Crystal & Space group & Functional & Result \\
\hline
Ti6TaZn5 & Immm & r2SCAN & mean Bader basin volume (Ti) 11.9 Å³; mean Bader basin volume (Ta) 22.9 Å³; mean Bader basin volume (Zn) 18.8 Å³ \\
La2ScAlO6 & P21/c, monoclinic & r2SCAN & mean Bader basin volume (La) 17.5 Å³; mean Bader basin volume (Sc) 7.8 Å³; mean Bader basin volume (Al) 3.2 Å³; mean Bader basin volume (O) 12.5 Å³ \\